Simulation summary

| Compound | Symmetry | System | Theory | Remark | Result |
|---|---|---|---|---|---|
| La₂Ir₂Ag | Immm, orthorhombic | at the lattice parameters of La₂Ir₂Cu | TM | - | near-Fermi-level density of states (DOS, window half-width ≈ 0.2 eV) 0.676 states/eV per atom |
| La₇In | Fm-3m, cubic | +4.5% strain along the [110] axis, no transverse cell relaxation | PBEsol | without LO-TO splitting | maximum zone-center phonon frequency (no LO-TO splitting) 98 cm^-1 |
| HfScPdAu₃ | Imm2, orthorhombic | - | PBEsol | - | near-Fermi-level density of states (DOS, window half-width ≈ 0.4 eV) 0.340 states/eV per atom; VRH shear modulus G 60.22 GPa; modulus of elasticity (Hill average) 160.6 GPa; maximum zone-centre vibrational frequency of the computational cell 236.1 cm^-1; enthalpy of mixing ΔH_mix from the P4mm end members Sc₂PdAu₃ and Hf₂PdAu₃ -19.55 meV atom⁻¹; Poisson's ratio ν_H in the Hill approximation 0.334 |
| HfTi₅Fe₄Ni₂ | I4/mmm, tetragonal | - | PBEsol | - | near-Fermi-level density of states (DOS, window half-width ≈ 0.4 eV) 0.940 states/eV per atom; VRH shear modulus G 65.97 GPa; modulus of elasticity (Hill average) 177.6 GPa; maximum zone-centre vibrational frequency of the computational cell 309.2 cm^-1; enthalpy of mixing ΔH_mix from the P4/mmm end members Hf₃Fe₂Ni and Ti₃Fe₂Ni 24.15 meV atom⁻¹; Poisson's ratio ν_H in the Hill approximation 0.346 |